Calculated properties

We ran RPBE//rev-vdW-DF2 on the elementary step SiH3Cl* → SiH3* + Cl* on the Ni/Si-terminated NiSi(111) surface precovered by 1.9 acac nm⁻² (1.54 nm² cell, acac: acetylacetonate) (remark: the clean surface was searched harder than the layer; getting through the layer probably has a higher barrier; the clean surface's cell may differ in width; it binds differently on the clean surface) and found that its E_TS(covered) − E_TS(clean), both relative to the gas phase is -0.10 eV.
We ran PBEsol ΔSCF on r2SCAN+rVV10 geometries on a surface Y atom (bonded to 5 O, and to O of the adsorbate; 1.5 Å below the adsorbate-free surface's top heavy atom; one of 2 alike) beside reacted hexafluoroacetylacetone (enol) (split into C5HF6O2 (on Y) and H (on O)) on hydroxylated bixbyite Y2O3(111) surface with 3.1 bridging OH groups per nm² (surface coverage 0.52 nm⁻²) (remark: its lab check passed, but had no case like this; its calibration, in a metal, may not carry over; other products may be lower; less sure for a transition metal in a compound) and found that its Y 3d5/2 core-level binding energy (CLBE, from the surface's pre-adsorption vacuum level, aligned to one measured peak) is 160.15 eV.
When the elementary step Si3H8* → SiH3SiHSiH3* + H* on the Si termination of Mo3Si(110) at 7.4 nm⁻² Br precoverage (surface cell area 1.35 nm²) is calculated with harmonic transition-state theory on optB88-vdW//rev-vdW-DF2 (remark: the same calculation in rev-vdW-DF2 missed its lab check on clean surfaces' barriers; the saddle has no imaginary mode on a rigid slab), the log10 of the reactive sticking coefficient at 300 °C, neglecting site blocking by the layer is -13.1.
When the elementary step HCOOH* ⟶ COOH* + H* on a Ru(10-15) surface precovered with trimethylenemethane, C(CH2)3, at 2.2 nm⁻² (1.35 nm² cell, tmm: trimethylenemethane) is calculated with rev-vdW-DF2 (remark: this method missed its lab check on clean surfaces' barriers; the layer rearranges into a lower form than its reference; the layer has a lower arrangement that the search missed; the barrier may be too high, as the path starts above the reactants' lowest state; counts from the reactant's rearranged layer; the top may be too high, as its layer is in a higher form than the reactant's; the search may have missed a lower arrangement of the layer), the reverse E_a relative to isolated adsorbed products is 1.06 eV.
When the reaction MoCp2Cl2* → MoCp2Cl* + Cl* on Mo(110) precovered with 11.4 Si per nm² (surface cell area 1.75 nm²) is calculated with harmonic transition-state theory on RPBE//rev-vdW-DF2 (remark: the surface itself rearranges; may be too fast, as any rise to the separated fragments isn't counted; the reactant is unbound in this method, so this means little), the log10(k_f/s⁻¹) at 200 °C is 13.0, the log10(k_f/s⁻¹) at 300 °C is 13.0 and the log10(k_f/s⁻¹) at 400 °C is 13.0.
When an extra N atom in amorphous Ir45Ta55 (mean over cells, at the highest saddle of the easiest endless path) is calculated with r2SCAN meta-GGA (remark: a learned potential made the glass), the r_min from N to the host is 1.98 angstrom and the nitrogen coordination number is 4.3.
When Si–Si scission by aqueous N(CH3)4⁺/OH⁻ in SiHF2-SiH3 (Si cluster model) (1 M pre-complexed etchant, +3 explicit H2O, associative route) is calculated with PBE0-D3(BJ)/SMD//B3LYP-D4 (remark: this method missed its lab check), the ΔG(INT) vs. separated reactants (adduct, 25 °C) is -57.5 kJ/mol, the free energy of the second transition state (Si–Si bond breaking with hydrogen transfer) with respect to the isolated reactants at 25 °C is -5.0 kJ/mol and the ΔG of the product complex vs. separated reactants (25 °C) is -151.6 kJ/mol.
We ran DFT (PBEsol) on the band of the symmetric Si-N stretch of NH bonded to two Si (mixed with the motion of the slab's own bonds; one mode per cell) at the reacting site after the step N-H* + SiCl4 → N-SiCl3* + HCl on β-Si3N4(0001) with 6.0 NH2 and 6.0 NH per nm² (1.5 nm² cell) (remark: the product may have lower forms) and found that its mean bond length ⟨r⟩ of the stretching bonds is 1.732 angstrom.
When interstitial Au in α-Al2O3 in R-3c (charge 0, spin 1/2, about C1 symmetry, nucleus: Al with 5 O at 1.79 to 1.95 Å, 2.28 Å from the atom with the most spin) is calculated with PBEsol on HSE06 geometries (remark: this charge is never the stable one; the isotropic part lacks core polarization), the isotropic ²⁷Al HFCC is 126 MHz and the ²⁷Al anisotropic hyperfine constant b (A∥ = a + 2b) is 7.16 MHz.
We ran one-shot HSE06 on r2SCAN+rVV10 orbitals and geometries on a free-standing (-111) film of 6 cation layers cut from monoclinic (P21/c) HfO2 (with 2 H2O taken up on each face, doped with 2 Gd for Hf and 1 O vacancy per 44 Å² cell, dopants in the middle layers) (remark: not checked against measurements; sensitive to the arrangement of H; the k-mesh can miss a band edge; 4f levels left out) and found that its higher of the two faces' vacuum levels minus the valence band edge energy is 7.32 eV, its depth of the valence band maximum below the lower of the two surface vacuum levels is 6.76 eV, its electron affinity (EA) at the higher-vacuum-level face is 2.20 eV, its electron affinity E_ea of the termination with the lower vacuum energy is 1.64 eV and its calculated band gap (counting any surface states) is 5.12 eV.
We ran PBEsol ΔSCF on r2SCAN geometries on a substitutional cadmium impurity at the indium site next to a substitutional sulfur impurity at the phosphorus site in zinc-blende indium phosphide in F-43m, No. 216 (charge 0, atom: Cd with 3 P at 2.52 Å and 1 S at 2.70 Å, part of the defect) (remark: such values missed their lab check, which had only other elements; one k-point can split like atoms by about 0.3 eV) and found that its Cd 3d XPS chemical shift vs. Cd on the In site (q = -1) is 0.47 eV.
We ran r2SCAN on r2SCAN+rVV10 geometries on a free-standing (100) film of 6 cation layers cut from polar orthorhombic (Pca21) ZrO2 (polar axis c, 1×2 cell, bare, doped with 1 N for O and 1 F for O per 51 Å² cell, dopants in the second cation layer) (remark: the same calculation in r2SCAN+rVV10 missed its lab check; the doped film is only metastable; the doped film is only metastable with the dopants in the middle) and found that its segregation energy relative to the middle of the film (negative if favorable) is -0.103 eV per N.